Simulation summary

We ran LC-ωPBE-D3(BJ)/SMD//B3LYP-D4 on the formation of SiF$_{3}$Cl and SiH$_{3}$(NHSiH$_{3}$) from HCl and SiF$_{3}$(N(SiH$_{3}$)$_{2}$) in an aqueous medium (undissociated solutes at 1 mol L⁻¹ in pure water, no explicit solvent molecules) (remark: checked against only a few measurements) and found that its Gibbs energy of reaction at 25 °C is -3.0 kJ/mol.
When the aqueous reaction H3PO4 + Ga(OH)2(OGaF2(H2O))(H2O) → P(O)(OH)2(OGaF2(H2O)) + Ga(OH)3(H2O) (undissociated solutes at 1 mol L⁻¹ in pure water, no explicit solvent molecules) is calculated with DLPNO-CCSD(T)/CBS//B3LYP-D4 plus ωB97M-V/SMD solvation (remark: checked against only a few measurements), the Gibbs energy of reaction at 25 °C is 6.5 kJ/mol.
When the aqueous reaction H2O + GeH2(SiH3)2 → GeH2(OH)(SiH3) + SiH4 (undissociated molecules at 1 mol/L in pure water, no explicit solvent) is calculated with LC-ωPBE-D3(BJ)/SMD//B3LYP-D4 (remark: checked against only a few measurements), the Gibbs energy of reaction at 25 °C is 5.4 kJ/mol.
When the aqueous reaction HF + H12N4O2Si4 (SMILES O[Si]1(O)N[SiH2]N[SiH2]N[SiH2]N1) → SiF(OH)2(NHSiH2NHSiH2NHSiH2NH2) (undissociated solutes at 1 mol L⁻¹ in pure water, no explicit solvent molecules) is calculated with ωB97M-V/C-PCM//B3LYP-D4 (remark: checked against only a few measurements), the Gibbs energy of reaction at 25 °C is -56.4 kJ/mol.
When H$_{2}$O$_{2}$ + Zn(OH)(OIn(OH)$_{2}$(H$_{2}$O))(H$_{2}$O)$_{2}$ = In(OH)$_{2}$(OOH)(H$_{2}$O) + Zn(OH)$_{2}$(H$_{2}$O)$_{2}$ (aqueous, left to right) (undissociated solutes at 1 mol L⁻¹ in pure water, no explicit solvent molecules) is calculated with LC-ωPBE-D3(BJ)/SMD//B3LYP-D4 (remark: checked against only a few measurements), the Gibbs energy of reaction at 25 °C is 77.2 kJ/mol.
When the reaction CH$_{3}$C(O)OOH + Si(SiH$_{3}$)$_{2}$(OSiH$_{3}$)$_{2}$ → CH$_{3}$COOH + Si(SiH$_{3}$)(OSiH$_{3}$)$_{3}$ in aqueous solution (undissociated solutes at 1 mol L⁻¹ in pure water, no explicit solvent molecules) is calculated with PBE0-D3(BJ)/SMD//B3LYP-D4 (remark: checked against only a few measurements), the Gibbs energy of reaction at 25 °C is -522.8 kJ/mol.
When SiF(OSiH$_{3}$)$_{3}$(aq) + H$_{2}$SO$_{4}$(aq) → SiF(OSiH$_{3}$)$_{2}$(OS(O)$_{2}$(OH))(aq) + SiH$_{3}$(OH)(aq) (undissociated solutes at 1 mol L⁻¹ in pure water, no explicit solvent molecules) is calculated with ωB97M-V/C-PCM//B3LYP-D4 (remark: checked against only a few measurements), the Gibbs energy of reaction at 25 °C is 31.7 kJ/mol.
We ran DLPNO-CCSD(T)/CBS//B3LYP-D4 plus ωB97M-V/SMD solvation on the reaction SiHF$_{2}$(GeH$_{3}$) + H$_{2}$O$_{2}$ → H$_{2}$O + SiF$_{2}$(OH)(GeH$_{3}$) in aqueous solution (undissociated solutes at 1 mol L⁻¹ in pure water, no explicit solvent molecules) (remark: checked against only a few measurements) and found that its Gibbs energy of reaction at 25 °C is -463.6 kJ/mol.
We ran DLPNO-CCSD(T)/CBS//B3LYP-D4 plus ωB97M-V/SMD solvation on the reaction Si(NH$_{2}$)$_{3}$(NHCH$_{3}$) + HF → CH$_{3}$(NH$_{2}$) + SiF(NH$_{2}$)$_{3}$ in aqueous solution (undissociated solutes at 1 mol L⁻¹ in pure water, no explicit solvent molecules) (remark: checked against only a few measurements; the continuum hydrates HF too weakly) and found that its Gibbs energy of reaction at 25 °C is -100.8 kJ/mol.
When the reaction Si(NH$_{2}$)(NHSiH$_{3}$)$_{3}$ + H$_{3}$PO$_{4}$ → SiH$_{3}$(NH$_{2}$) + Si(NH$_{2}$)(NHSiH$_{3}$)$_{2}$(OP(O)(OH)$_{2}$) in water (undissociated solutes at 1 mol L⁻¹ in pure water, no explicit solvent molecules) is calculated with PBE0-D3(BJ)/SMD//B3LYP-D4 (remark: checked against only a few measurements), the Gibbs energy of reaction at 25 °C is -60.3 kJ/mol.
We ran PBE0-D3(BJ)/SMD//B3LYP-D4 on the reaction HF + SiH$_{3}$(NHSiH$_{3}$) → SiH$_{3}$F + SiH$_{3}$(NH$_{2}$) in aqueous solution (undissociated solutes at 1 mol L⁻¹ in pure water, no explicit solvent molecules) (remark: checked against only a few measurements; the continuum hydrates HF too weakly) and found that its Gibbs energy of reaction at 25 °C is -56.7 kJ/mol.
When the reaction HF + SiH(SiH$_{3}$)$_{3}$ → SiF(SiH$_{3}$)$_{3}$ + H$_{2}$ in aqueous solution (undissociated solutes at 1 mol L⁻¹ in pure water, no explicit solvent molecules) is calculated with LC-ωPBE-D3(BJ)/SMD//B3LYP-D4 (remark: checked against only a few measurements; the continuum hydrates HF too weakly), the Gibbs energy of reaction at 25 °C is -60.0 kJ/mol.
We ran ωB97M-V/C-PCM//B3LYP-D4 on H$_{2}$O$_{2}$ + In(OH)$_{2}$(OInF(OH)(H$_{2}$O))(H$_{2}$O) = InF(OH)(OOH)(H$_{2}$O) + In(OH)$_{3}$(H$_{2}$O) (aqueous, left to right) (undissociated solutes at 1 mol L⁻¹ in pure water, no explicit solvent molecules) (remark: checked against only a few measurements) and found that its Gibbs energy of reaction at 25 °C is 54.6 kJ/mol.
When the reaction Si(OH)$_{2}$(NH$_{2}$)$_{2}$ + H$_{2}$O → NH$_{3}$ + Si(OH)$_{3}$(NH$_{2}$) in aqueous solution (undissociated solutes at 1 mol L⁻¹ in pure water, no explicit solvent molecules) is calculated with DLPNO-CCSD(T)/CBS//B3LYP-D4 plus ωB97M-V/SMD solvation (remark: checked against only a few measurements), the Gibbs energy of reaction at 25 °C is -47.5 kJ/mol.
When the aqueous reaction H3PO4 + InCl2(AsH2)(H2O) → P(O)(OH)2(OInCl2(H2O)) + AsH3 (undissociated molecules at 1 mol/L in pure water, no explicit solvent) is calculated with DLPNO-CCSD(T)/CBS//B3LYP-D4 plus ωB97M-V/SMD solvation (remark: checked against only a few measurements), the Gibbs energy of reaction at 25 °C is 8.5 kJ/mol.
We ran DLPNO-CCSD(T)/CBS//B3LYP-D4 plus ωB97M-V/SMD solvation on the aqueous substitution reaction between CH$_{3}$COOH and Ti(OH)$_{3}$(NHTi(OH)$_{3}$) yielding Ti(OH)$_{3}$(OC(O)(CH$_{3}$)) and Ti(OH)$_{3}$(NH$_{2}$) (undissociated solutes at 1 mol L⁻¹ in pure water, no explicit solvent molecules) (remark: checked against only a few measurements) and found that its Gibbs energy of reaction at 25 °C is -61.9 kJ/mol.